B3PW91 predicts that Mg5TeSe4 [Immm] has a computed band gap of 2.08 eV.

Stillinger-Weber (force field) predicts that Cd5Hg2Se7 [R3m] has an elastic constant C44 of 24.70 GPa, a Poisson's ratio (Hill average) of 0.281, a longitudinal speed of sound in a polycrystal of 3.716 km/s, a transverse speed of sound in a polycrystal of 2.052 km/s and an elastic Debye temperature of 224.7 K.

SevenNet-l3i5 (machine-learned potential) gives Ni2Ru3 [Immm] a shear modulus (Hill average) of 69.11 GPa, a Young's modulus (Hill average) of 191.2 GPa, a Poisson's ratio (Hill average) of 0.383, a longitudinal speed of sound in a polycrystal of 5.783 km/s, a transverse speed of sound in a polycrystal of 2.516 km/s and an elastic Debye temperature of 361.7 K.

hybrid DFT (HSE06) predicts that AgAlMg2Te4 [I-42m] ((100) biaxial strain, ε = -0.5%) has a computed band gap of 2.64 eV.